First-principles data

Formula & Symmetry & Method & Remark & Calculated band gap [eV] \\
\hline
Al4Ge3Sb4SiO24 & Cmm2, orthorhombic & HSE06 & - & 4.06 \\
Y3Si6N11 & P4bm, tetragonal & HSE06 & - & 4.30 \\
α-lithium metaaluminate & R-3m, rhombohedral & GW (G₀W₀@r2SCAN) & - & 10.10 \\
ordered Ba0.2Ca0.8Te & P63/mmc, hexagonal & r2SCAN+rVV10 & - & 1.70 \\
MoLaCa2O5N & Cmc21, orthorhombic & r2SCAN & - & 3.36 \\
Ti3B2N2 & R-3m, rhombohedral & r2SCAN & - & 0.00 \\
Cu2LiPS4 & Pmn21, orthorhombic & HSE06 & - & 2.37 \\
MgFeIr & P4/nmm & r2SCAN & - & 0.00 \\
Be2NaGe3P7 & Pmmn, orthorhombic & HSE06 & - & 0.64 \\
BaPb2F6 & P-3m1 & r2SCAN+U & - & 5.21 \\
Y2Ca3Ge5 & Cmcm, orthorhombic & r2SCAN & - & 0.00 \\
Mg2CdO3 & P-3m1 & HSE06 & - & 3.66 \\
TlNa3F6 & P21/c, monoclinic & DD-RSH-CAM with spin-orbit coupling & - & 9.59 \\
La2Pb5Sn3 & P4/mmm & r2SCAN & - & 0.00 \\
SnSrSe2 & P4/nmm, tetragonal & optB86b-vdW & - & 0.51 \\
Ni3Te4 & P-3m1, trigonal & r2SCAN & - & 0.00 \\
OsCa15O16 & P4/mmm, tetragonal & HSE06 & - & 3.23 \\
Nd2NI3 & C2/m & HSE06 & 4f levels left out & 2.03 \\
TlOHF2 & R3m, rhombohedral & HSE06 & - & 2.76 \\
Sr2Cs3F7 & I4/mmm, tetragonal & HSE06 & - & 7.96 \\
CdInAsS & R3m & HSE06 & - & 0.92 \\
ZnNa2GeS4 & Pc, monoclinic & HSE06 & - & 3.72 \\
ZrZnS & P4/nmm, tetragonal & HSE06 & - & 0.00 \\
magnesium metaborate & I-4, tetragonal & HSE06 & - & 8.59 \\